argutite (GeO$_{2}$), substitutional Fe on the Ge site, charge -1, spin 5/2, about D2h symmetry, nucleus: Ge with 6 O at 1.84 to 1.93 Å, 2.87 Å from the atom with the most spin, mean of 2 alike / DD-PBE0 on HSE06 geometries (remark: the isotropic part lacks core polarization) / isotropic ⁷³Ge hyperfine coupling a -0.77 MHz / axial ⁷³Ge hyperfine coupling b (A∥ = a + 2b) -0.12 MHz
diamond-cubic Ge (space group Fd-3m), W on Ge's site, at the measured lattice, charge -1, spin 1/2, about D2d symmetry, nucleus: Ge with 4 Ge at 2.45 Å, 6.17 Å from the atom with the most spin, mean of 4 alike / hybrid DFT (HSE06) (remark: the isotropic part lacks core polarization) / isotropic ⁷³Ge hyperfine coupling a -1.06 MHz / axial ⁷³Ge hyperfine coupling b (A∥ = a + 2b) -0.15 MHz
zinc-blende SiGe, substitutional P on the Ge site adjacent to substitutional P on the Si site, an ordered alloy, charge +1, spin 1/2, about C3v symmetry, nucleus: Ge with 4 Si at 2.40 Å, 5.98 Å from the atom with the most spin, mean of 3 alike / r²SCAN on HSE06 geometries (remark: the isotropic part lacks core polarization) / isotropic ⁷³Ge hyperfine coupling a -8.66 MHz / axial ⁷³Ge hyperfine coupling b (A∥ = a + 2b) -0.53 MHz